Compound & Method & Remark & Result \\
\hline
orthorhombic InGaN$_2$(010) [wurtzite (10-10)] with an orthorhombic YGe(001) overlayer & r2SCAN+rVV10 & - & minimum atom–atom distance between film and substrate 2.23 Å; interfacial dipole -0.69 eV \\
Ia-3 Lu2O3(100) on P21/m TiS3(001) & r2SCAN+rVV10 & - & W$_{sep}$ 0.64 J/m2; minimum atom–atom distance between film and substrate 1.55 Å; interfacial dipole -0.82 eV \\
a-ZrO$_2$ with a largely disordered AlZr overlayer, with 4.5 interfacial O atoms per nm² & r2SCAN with HSE06 band edges & a learned potential made the glass; doubtful & Schottky barrier to the valence band 4.334 eV \\
W(110)/TaN(11−20) (ε-TaN structure) stack & r2SCAN+rVV10 & - & W$_{sep}$ 3.56 J/m2; work of adhesion (capped at twice the metal surface energy) 3.56 J/m2; contact angle θ 95 deg; interface distance d$_{int}$ 1.84 Å \\
cubic SiGe(110) with a calcium ferrite-type SrIn$_2$O$_4$(001) overlayer & r2SCAN+rVV10 & - & W$_{sep}$ 1.71 J/m2; minimum atom–atom distance between film and substrate 1.68 Å; interfacial dipole -0.86 eV \\
β-Al0.75Ga1.25O3/β-Al1.25Ga0.75O3 on β-Ga2O3(010) & a dielectric-dependent hybrid+SOC & this method failed a lab check: barrier for holes & valence band discontinuity ΔE$_v$ (positive if higher in β-Al$_{0.75}$Ga$_{1.25}$O$_3$) 0.069 eV \\
cubic BaSnO$_3$(100) with a cubic ZnAl$_2$O$_4$(100) overlayer & r2SCAN+rVV10 & - & W$_{sep}$ 2.25 J/m2; minimum atom–atom distance between film and substrate 1.77 Å; interfacial dipole 0.30 eV \\
Ga$_{0.5}$Al$_{0.5}$N/In$_{0.0625}$Al$_{0.8125}$Ga$_{0.125}$N heterostructure, strained to AlN (0001) & HSE06+SOC & - & conduction band discontinuity ΔE$_c$ (positive if higher in In$_{0.0625}$Al$_{0.8125}$Ga$_{0.125}$N) 0.171 eV; calculated energy gap of Ga0.5Al0.5N 4.367 eV; calculated energy gap of In$_{0.0625}$Al$_{0.8125}$Ga$_{0.125}$N 4.742 eV \\